First-principles data

crystal  symmetry  case  method  remark  magnetic moment [Bohr magnetons per atom]
CoCrP2  P21/m  (010) surface, 9.2 Å film  r2SCAN meta-GGA  -  0.40
(010) intermetallic Co₂PtNi₃ surface  Amm2  thickness t = 5.1 Å  HSEsol  doubtful: the run may have ended in a false, metastable or unconverged electronic or spin state  1.22
scheelite gadolinium niobate  -  -  DFT (PBEsol)  -  1.17
rubidium rhenium bromide (Rb₂ReBr₆)  Fm3̄m  -  HSE06 hybrid DFT  not the ground state  0.33